First-principles data

Calculations on HfPdSi in Pnma with AM05 (remark: doubtful: it includes the strain energy of another functional's geometry) yield a heat of formation of -1.03 eV atom⁻¹.
Calculations on HfPtSi2 in Pmn2_1 with AM05 (remark: doubtful: it includes the strain energy of another functional's geometry) yield a heat of formation of -0.73 eV atom⁻¹.
With PBEsol, we obtain for Zn4Te2SeS in P-42m a heat of formation of -0.53 eV atom⁻¹.
With r²SCAN+D3(BJ), we obtain for Bi4SSe5 in Pm (remark: doubtful: it includes the strain energy of another functional's geometry) a heat of formation of -0.44 eV atom⁻¹.
Calculations on SnSiC2 in P3m1 with PBE yield a heat of formation of 0.41 eV atom⁻¹.
With PBEsol, we obtain for CaCu5-type LaNi5 in P6/mmm a heat of formation of -0.27 eV atom⁻¹. Experiment gives it a formation enthalpy of -161.4 kJ/mol (298 K, Al solution calorimetry).
Calculations on Cu2GaAlO4 in Pnnm with PBE yield a heat of formation of -1.69 eV atom⁻¹.
Calculations on a freestanding sheet of TaMoTeSe3 with PET-OMAD-S (machine-learned potential) yield a heat of formation of -0.66 eV atom⁻¹.
Calculations on HfZrBr2Cl6 in P1 with PBE+D3(BJ) yield a heat of formation of -1.86 eV atom⁻¹.
Calculations on In2Ga4P2Sb3As in P1 with PET-OMAD-S (machine-learned potential) yield a heat of formation of -0.19 eV atom⁻¹.
Calculations on Mg6CdHgF16 in C2/m with LDA (remark: doubtful: it includes the strain energy of another functional's geometry) yield a heat of formation of -3.28 eV atom⁻¹.
Calculations on HfTi3N2 in Amm2 with PBEsol yield a heat of formation of -1.44 eV atom⁻¹.
Calculations on ZrTi3B8 in P6/mmm with PBEsol yield a heat of formation of -1.09 eV atom⁻¹.
Calculations on titanium monosulphide in P-6m2 with SevenNet-0 (machine-learned potential) yield a heat of formation of -1.43 eV atom⁻¹. When TiS (P63/mmc) is measured, the formation enthalpy is -65 kcal/mol (298 K).
With MACE-MPA-0+D3(BJ) (machine-learned potential), we obtain for a freestanding sheet of Ga2SeS in R3m (1L) a heat of formation of -0.60 eV atom⁻¹.
Calculations on α-titanium(II) oxide with WC (remark: doubtful: it includes the strain energy of another functional's geometry) yield a heat of formation of -2.74 eV atom⁻¹. As measured, it has a formation enthalpy of -542.7 kJ/mol (monoclinic, 298 K).
Calculations on V6Bi3Sb in R3m with optB86b-vdW (remark: doubtful: it includes the strain energy of another functional's geometry) yield a heat of formation of 0.08 eV atom⁻¹.
With r²SCAN, we obtain for Ru2Rh4CoPtAl8 in I4mm (remark: doubtful: it includes the strain energy of another functional's geometry) a heat of formation of -1.00 eV atom⁻¹.
Calculations on aluminum(III) oxide in R-3 with PBEsol yield a heat of formation of -3.08 eV atom⁻¹. In the lab, Al2O3 (phase not stated) shows a formation enthalpy of -1669.8 kJ/mol (298 K).
With PET-OMAD-S+D3(BJ) (machine-learned potential), we obtain for MgCdCl4 in C2/m a heat of formation of -1.58 eV atom⁻¹.
Calculations on thallium lead triiodide in Cmcm with revPBE (remark: doubtful: it includes the strain energy of another functional's geometry) yield a heat of formation of -0.70 eV atom⁻¹.
With SevenNet-l3i5 (machine-learned potential), we obtain for ScInO3 in R32 a heat of formation of -2.53 eV atom⁻¹.
With PBE+D3, we obtain for InGaSSe in R3m (remark: doubtful: it includes the strain energy of another functional's geometry) a heat of formation of -0.62 eV atom⁻¹.
Calculations on W2MoSi6 in C222 with PBE (remark: doubtful: it includes the strain energy of another functional's geometry) yield a heat of formation of -0.34 eV atom⁻¹.
Calculations on MgHg2Te3 in I-4m2 with SevenNet-l3i5 (machine-learned potential) yield a heat of formation of -0.40 eV atom⁻¹.
With PBEsol, we obtain for Ti2TaNbMo2Si12 in C2 a heat of formation of -0.63 eV atom⁻¹.
Calculations on TaNbS2Se2 in Cm with PBE+D3(BJ) yield a heat of formation of -1.00 eV atom⁻¹.
With SevenNet-0 (machine-learned potential), we obtain for diaboleite (H4Pb2CuO4Cl2) a heat of formation of -1.07 eV atom⁻¹.
Calculations on bismuth sulphide in R-3m with PBE+D3(BJ) yield a heat of formation of -0.48 eV atom⁻¹. As measured, Bi2S3 (bismuthinite, Pnma) has a formation enthalpy of -143.1 kJ/mol.
Calculations on YScAl2O6 in R32 with r²SCAN yield a heat of formation of -3.54 eV atom⁻¹.
With PET-MAD-S 1.6 (machine-learned potential), we obtain for In8SbPAs6 in Cm a heat of formation of -0.35 eV atom⁻¹.
With SevenNet-l3i5+D3(BJ) (machine-learned potential), we obtain for Mg4SiGe3N8 in P1 a heat of formation of -0.88 eV atom⁻¹.